Crystal; System; Functional; Remark; Result
RuO4 adsorbed on bare rutile SnO2(110); coverage 0.78 per nm², intact; r2SCAN+rVV10; -; "deformation energy of the surface 0.17 eV; deformation energy of the adsorbate 0.10 eV; interaction energy of the deformed adsorbate and surface -1.66 eV; nonlocal dispersion term of the adsorption energy -0.41 eV; zero-point energy change on adsorption 0.02 eV; highest harmonic wavenumber of the adsorbate 995 cm-1"
SiH2Cl2 on clean NiSi(010) (Pnma setting, b the shortest axis); intact molecule, surface coverage 0.89 nm^-2; r2SCAN+rVV10; "the thin slab distorts; the surface is metastable, as it has a lower form; at best metastable, as a reacted form is lower in r2SCAN+rVV10"; "deformation energy of the surface 0.29 eV; deformation energy of the adsorbate 3.79 eV; interaction energy of the deformed adsorbate and surface -5.69 eV; nonlocal dispersion term of the adsorption energy -0.43 eV; zero-point energy change on adsorption -0.02 eV; highest harmonic wavenumber of the adsorbate 2225 cm-1"
Ru(EtCp)2 adsorbed on β-Si3N4(0001) with 6.0 OH and 6.0 NH per nm²; intact molecule, surface coverage 0.67 nm^-2; r2SCAN+rVV10; the surface is metastable, as it has a lower form; "deformation energy of the surface 0.17 eV; deformation energy of the adsorbate 0.06 eV; interaction energy of the deformed adsorbate and surface -1.07 eV; nonlocal dispersion term of the adsorption energy -0.58 eV"
adsorbed SiH4 on bare amorphous HfO2; intact molecule, surface coverage 0.84 nm^-2; r2SCAN+rVV10; "one small patch, and a learned potential made the glass; at best metastable, as a reacted form is lower in r2SCAN+rVV10"; "deformation energy of the surface 1.54 eV; deformation energy of the adsorbate 2.35 eV; interaction energy of the deformed adsorbate and surface -4.76 eV; nonlocal dispersion term of the adsorption energy -0.28 eV; zero-point energy change on adsorption 0.14 eV; highest harmonic wavenumber of the adsorbate 2200 cm-1"
HNMe2 adsorbed on hydroxylated anatase TiO2(001), with 4.7 terminal OH per nm²; coverage 0.78 per nm², intact; r2SCAN+rVV10; "the real surface's reconstruction is left out; at best metastable, as a reacted form is lower in r2SCAN+rVV10"; "deformation energy of the surface 0.55 eV; deformation energy of the adsorbate 0.03 eV; interaction energy of the deformed adsorbate and surface -1.75 eV; nonlocal dispersion term of the adsorption energy -0.31 eV"
aniline adsorbed on TiN(111), with a full layer of NH in the places of the next N; intact molecule, surface coverage 1.08 nm^-2; r2SCAN+rVV10; an idealized termination; "deformation energy of the surface 0.04 eV; deformation energy of the adsorbate 0.00 eV; interaction energy of the deformed adsorbate and surface -0.64 eV; nonlocal dispersion term of the adsorption energy -0.41 eV"
As(OEt)3 adsorbed on α-cristobalite SiO2(101) with 4.9 single silanols per nm²; intact molecule, surface coverage 0.61 nm^-2; r2SCAN+rVV10; -; "deformation energy of the surface 0.39 eV; deformation energy of the adsorbate 0.13 eV; interaction energy of the deformed adsorbate and surface -1.69 eV; nonlocal dispersion term of the adsorption energy -0.48 eV"
CO adsorbed on Cl-terminated Si(111), with one Cl on each top Si atom; intact molecule, surface coverage 0.87 nm^-2; r2SCAN+rVV10; -; "deformation energy of the surface 0.00 eV; deformation energy of the adsorbate 0.00 eV; interaction energy of the deformed adsorbate and surface -0.09 eV; nonlocal dispersion term of the adsorption energy -0.06 eV; zero-point energy change on adsorption 0.01 eV; highest harmonic wavenumber of the adsorbate 2191 cm-1"
Cr(CO)6 adsorbed on Ru(0001), with a full layer of H in fcc hollows; coverage 0.99 per nm², intact; r2SCAN+rVV10; -; "deformation energy of the surface 0.00 eV; deformation energy of the adsorbate 0.01 eV; interaction energy of the deformed adsorbate and surface -0.46 eV; nonlocal dispersion term of the adsorption energy -0.40 eV"
HfCl4 adsorbed on fluorinated rutile GeO2(110) with 5.6 terminal and 5.6 bridging F per nm²; intact molecule, surface coverage 0.93 nm^-2; r2SCAN+rVV10; -; "deformation energy of the surface 0.07 eV; deformation energy of the adsorbate 0.32 eV; interaction energy of the deformed adsorbate and surface -0.96 eV; nonlocal dispersion term of the adsorption energy -0.40 eV; zero-point energy change on adsorption 0.02 eV; highest harmonic wavenumber of the adsorbate 392 cm-1"
Ti(NMe2)4 adsorbed on hydroxylated hexagonal La2O3(0001), with 10.0 OH per nm²; intact molecule, surface coverage 0.83 nm^-2; r2SCAN+rVV10; "one of several forms of this termination; the surface is metastable, as it has a lower form"; "deformation energy of the surface 0.42 eV; deformation energy of the adsorbate 0.98 eV; interaction energy of the deformed adsorbate and surface -2.64 eV; nonlocal dispersion term of the adsorption energy -0.82 eV"
NH3/H-diamond(111) adsorption system (one H per top C atom); intact molecule, surface coverage 1.14 nm^-2; r2SCAN+rVV10; -; "deformation energy of the surface 0.00 eV; deformation energy of the adsorbate 0.00 eV; interaction energy of the deformed adsorbate and surface -0.14 eV; nonlocal dispersion term of the adsorption energy -0.08 eV; zero-point energy change on adsorption 0.02 eV; highest harmonic wavenumber of the adsorbate 3582 cm-1"